Calculated properties

amorphous InGaZnO4, Ga atom (bonded to 4 O; to 6 O without the defect; 2.38 Å from the defect) at an O vacancy (charge +2; the missing O was bonded to 2 In and 1 Ga; nearest metals Ga at 2.4 Å, In at 2.5 Å, In at 2.5 Å, Ga at 3.0 Å and Zn at 3.1 Å) by LAK on r2SCAN geometries (remark: such values missed their lab check; a learned potential made the glass) → quadrupole coupling C_Q of ⁷¹Ga -21.2 MHz